Simulation summary

Formula & Space group & Functional & Density of states N(E) averaged over approximately E_F ± 0.2 eV [states/eV per atom] \\
\hline
Ta2NiAl3 & R-3m & r2SCAN+rVV10 & 0.471 \\